We ran r²SCAN on weberite-type Ca2Sb2O7 and found that its E_form is -2.36 eV per atom.
We ran r²SCAN on BaZnSbH (space group P3m1) and found that its E_form is -0.82 eV per atom.
When orthorhombic Cr2 Mo2 Ti1 (space group No. 63) is calculated with r²SCAN, the E_form is 0.08 eV per atom.
We ran r2SCAN+rVV10 on monoclinic K3 Se6 Th2 Tl1 (space group No. 12) and found that its E_form is -1.67 eV per atom.
We ran r²SCAN on orthorhombic Cr1 Fe14 Zn1 (space group No. 65) and found that its E_form is 0.02 eV per atom.
When Mg2AgZn2 (space group C2/c) is calculated with r²SCAN, the E_form is -0.11 eV per atom.
When Y5AuZn4 (space group P4/mmm) is calculated with r²SCAN, the E_form is -0.50 eV per atom.
We ran r2SCAN+rVV10 on monoclinic C19H18O2 (space group No. 4) and found that its E_form is -0.09 eV per atom.